Calculated properties

Pb5S2Se3 (space group R-3m); LDA; c33 89.47 GPa; c44 55.37 GPa; Poisson's ratio (Voigt–Reuss–Hill average) 0.256; polycrystalline P-wave velocity 3.571 km s⁻¹; aggregate shear-wave velocity VS 2.044 km s⁻¹; Debye temperature from elastic constants 228.2 K